O vacancy near the interface of HfO₂ on SiO₂ on Si(001), 0.1 Å into the amorphous HfO2 from interface 2, the first interface of SiO2 with HfO2, at a site bonded to 2 Hf + 1 Si / r2SCAN (remark: one site in one model; one charge is only metastable; the glass itself may hold the carrier; a nearby site is lower; a lower state of another sort isn't counted; the defect moves or rebonds away from this site; not converged with the cell's size; the same calculation in HSE06 missed its lab check) / transition level above valence band of Si (+1/0): -0.55 eV
regular Si-Si bond with added 2 H near the interface of SiO2 on Si(001) (model 2), 1.9 Å from interface 1 on the Si side / HSE06 (remark: one site in one model; one charge is only metastable; the defect moves or rebonds away from this site; this method missed its lab check) / transition level above valence band of Si (+2/0): -0.76 eV / transition level above valence band of Si (+1/0): -1.76 eV
interstitial H atom near the interface of a Si₄O₅N₂ layer on Si(001), 0.5 Å into Si from interface 2, 1 N bond(s) at q = +1, 1 Si bond(s) at q = -1 / HSE06 (remark: one site in one model; its depth differs with its charge; this method missed its lab check) / transition level above valence band of Si (+1/-1): 1.11 eV / transition level below conduction band of Si (+1/-1): 0.02 eV / transition level above valence band of amorphous Si4O5N2 (+1/-1): 3.32 eV / transition level below conduction band of amorphous Si4O5N2 (+1/-1): 2.68 eV
N dangling bond (backed by two Si) near the interface of Si₃N₄ on Si(001), a-Si₃N₄ side of interface 2, d = 4.2 Å / TASK (remark: one site in one model; one charge is only metastable; the glass itself may hold the carrier; the same calculation in HSE06 missed its lab check) / transition level above valence band of Si (0/-1): -0.90 eV
near-interfacial V_Si center in a HfO₂-on-Si(001) stack, Si side of interface 1 (upper Si(001) face adjoining HfO₂), depth 1.7 Å, site with 4 Si neighbors / HSE06 (remark: one site in one model; includes a wider rearrangement of the stack; not converged with the cell's size; this method missed its lab check) / transition level above valence band of Si (+2/+1): 0.06 eV / transition level below conduction band of Si (+2/+1): 1.07 eV / transition level above valence band of amorphous HfO2 (+2/+1): 2.25 eV / transition level below conduction band of amorphous HfO2 (+2/+1): 3.31 eV / transition level above valence band of Si (+1/-1): 0.99 eV / transition level below conduction band of Si (+1/-1): 0.13 eV
interstitial H near the interfaces of the Hf₀.₅Zr₀.₅O₂/SiO₂ stack on Si(001), 4.8 Å into the amorphous Hf0.5Zr0.5O2 from interface 2, the first interface of SiO2 with Hf0.5Zr0.5O2, bonded to 1 O at charge +1, bonded to 1 Hf + 2 Zr at charge -1 / HISS (remark: one site in one model; a metastable level in HSE06; the H stays a proton, with its electrons on the stack's own atoms; the same calculation in HSE06 missed its lab check) / transition level above valence band of Si (+1/0): 1.41 eV
O vacancy with added F near the Al₂O₃/Si(001) interface, 0.2 Å into the amorphous Al2O3 from interface 1, the upper (001) face of Si against Al2O3 / r2SCAN (remark: one site in one model; the same calculation in HSE06 missed its lab check) / transition level above valence band of Si (+1/-1): 0.52 eV
near-interface dangling-bond defect on a Si atom bonded to three other Si atoms, in Al₂O₃/SiO₂ on (001) silicon, top interface SiO₂/Si(001), no. 1, 0.5 Å on the Si side / HSE06 (remark: one site in one model; this method failed its lab check) / transition level above valence band of Si (0/-1): 0.79 eV / transition level below conduction band of Si (0/-1): 0.34 eV / transition level above valence band of amorphous SiO2 (0/-1): 4.60 eV / transition level below conduction band of amorphous SiO2 (0/-1): 2.87 eV / transition level above valence band of amorphous Al2O3 (0/-1): 4.21 eV / transition level below conduction band of amorphous Al2O3 (0/-1): 1.23 eV
a Si dangling bond (backed by two N and one O) near the interface of Si2N2O on Si(001), 3.5 Å into the amorphous Si2N2O from interface 1 / HSE06 (remark: one site in one model; one charge is only metastable; this method missed its lab check) / transition level above valence band of Si (+1/0): -0.45 eV / transition level above valence band of Si (0/-1): 1.35 eV
interstitial H near the interfaces of the ZrO₂/SiO₂ stack on Si(001), d = 6.5 Å into Si from interface 1, upper SiO₂/Si(001) face, 2-fold Si coordination for q = +1, 1-fold for q = -1 / HISS (remark: one site in one model; a metastable level in HSE06; the same calculation in HSE06 missed its lab check) / transition level above valence band of Si (0/-1): 0.97 eV